dried amorphous SiO2, with strained, exposed Si and 1.4 free OH per nm², C atom (in C9H17N2Zr; bonded to H, 2 C and Zr; one of 5 alike) of reacted ZrCp(NMe2)3 (split into C9H17N2Zr (on O) and C2H6N (on Si)), coverage 0.69 per nm² | r2SCAN+rVV10 (remark: one small patch, and a learned potential made the glass; the surface is metastable, as it has a lower form; other products may be lower) | d(C–H): 1.08 Å | lower end of the C–C bond-length range: 1.41 Å | maximum C–C bond length: 1.42 Å | d(C–Zr): 2.58 Å | vertical offset Δz from the highest non-H atom of the pre-adsorption surface: 2.2 Å